First-principles data

compound; space group; functional; remark; energy relative to the rocksalt structure [meV/atom]
cubic CdTe; -; r2SCAN; -; -169.8
LiCl (lithium chloride); P6₃/mmc; PBE; -; 102.7
WC-type NbN; P-6m2; rSCAN; doubtful: it includes the strain energy of another functional's geometry; -221.7
NaBr (sodium bromide); F-43m; PBEsol; -; 94.60
B2 LiF; -; r2SCAN; -; 314.6
zincblende MgO; -; rSCAN; -; 152.4
LuSe; F-43m; PET-OMAD-S (machine-learned potential); -; 310.8
RbBr (rubidium bromide); P6₃/mmc; revPBE+D3(BJ); -; 93.28
YP; F-43m; r2SCAN; doubtful: it includes the strain energy of another functional's geometry; 554.7
zincblende LiBr; -; PBEsol; -; 18.49
α-GeS; -; LDA (VWN); doubtful: it includes the strain energy of another functional's geometry; -18.15
PbSe (lead selenide); Cmcm; LDA; doubtful: it includes the strain energy of another functional's geometry; 46.82